Simulation summary

| compound | space group | case | theory | effective mass of electrons [m_e] |
|---|---|---|---|---|
| GeO₈Si₃ | P3 | uniaxially strained by +1.6% along [0001] | DFT (PBEsol) | 0.63 |